Calculated properties

Calculations on the point defect H_{i} in CdAl4As4Se in R3m with r²SCAN with HSE06 band edges yield an E(1-/1+) - E_VBM of 1.13 eV and an E_CBM - E(1-/1+) of 1.11 eV.
Calculations on the (0 1 0) face of CuWO3F2 in P2_1/m (a half layer of Cu termination above OF) with r²SCAN yield an E_CBM − ESS (lowest unoccupied surface state) of 0.60 eV and an isotropic surface stress f (tensile positive) of -1.0 N/m.
Calculations on the neutral point defect V_{O} in barium diselenite (BaSe2O5) in P2_1/c (site 4e at 0.12 0.04 0.16, O-rich) with r²SCAN yield a formation energy of 2.1 eV.
With r²SCAN with HSE06 band edges, we obtain for the point defect Ga_{Al} in ordered Ga0.5Al0.5N in P3m1 (in the growth that favours it most) a defect formation energy at mid-gap of 0.05 eV.
With HSE, we obtain for a random alloy of YNb0.9Ta0.1O4 in C2/c a theoretical band gap in the presence of spin-orbit coupling of 5.25 eV, a theoretical direct band gap of 5.41 eV and a theoretical band-gap bowing of 0.50 eV.
With r²SCAN, we obtain for the (1 1 0) face of fergusonite gadolinium niobate (GdO termination above O) an E − E_VBM of occupied surface states of 0.12 eV and an isotropic surface stress f (tensile positive) of 1.6 N/m.
Calculations on the (0 0 1) face of Ba5In2Bi intermetallic in I4/mcm (a half layer of Bi termination above 2 Ba) with r²SCAN yield a surface energy of 0.4 J/m².
Calculations on the (010) surface of MgSnN2 in Pna21 (ending in MgSnN2 over MgSnN2, pattern: 1 of 2 that end so, from the bulk band edges) with r²SCAN yield an electron affinity χ of 4.0 eV.
With r²SCAN+rVV10, we obtain for the (0 1 0) face of Cd3Se2S in Cc (Cd2SeS termination above Cd2Se2, from the bulk band edges) an electron affinity χ of 4.9 eV.
With r²SCAN with HSE06 band edges, we obtain for Si vacancy in α-Si3N4 in P31c (site 6c at 0.08 0.51 0, in the growth that favours it most) (remark: further charges may be stable) a defect formation energy at mid-gap of 6.72 eV.
With r²SCAN with HSE06 band edges, we obtain for the point defect Ba_{La} in barium lanthanum silver sulfide (Ba2LaAg5S6) in C2/m (in the growth that favours it most) an energy of formation for net charge 0 with the electron chemical potential at the VBM of 1.02 eV and an energy of formation for net charge -1 with the electron chemical potential at the VBM of 1.09 eV.
Calculations on hole self-trapping in ordered CdSe0.25S0.75 in Pmn2_1 with r²SCAN+rVV10 (remark: no self-trapped carrier was found) yield a self-trapping energy EST of 0.00 eV.
Calculations on a chemically disordered alloy of AgxCu1−xInSe2 (x = 0.875) in I-42d with r²SCAN+rVV10 yield a formation energy of -0.5 eV atom⁻¹.
Calculations on the point defect V_{Te} in ZrGeTe4 in Cmc2_1 (site 4a at 0 0.48 0.47, in the growth that favours it most) with r²SCAN+rVV10 with HSE06 band edges (remark: further charges may be stable) yield a defect formation energy at mid-gap of 0.48 eV.
Calculations on the neutral point defect V_{P} in filled skutterudite LaFe4P12 (P-rich) with r²SCAN yield a ΔEf without atomic relaxation of 3.24 eV and a net moment change of 0.0 μ_B.
With HSE, we obtain for the point defect V_{O} in CaGeSiO5 in C2/c (site 8f at 0.19 0.43 0.91) an E(0/2+) - E_VBM of 3.71 eV, an E_CBM - E(0/2+) of 2.01 eV, an E(1-/0) - E_VBM of 5.37 eV, an E_CBM - E(1-/0) of 0.35 eV, an E(2-/1-) - E_VBM of 5.53 eV and an E_CBM - E(2-/1-) of 0.19 eV.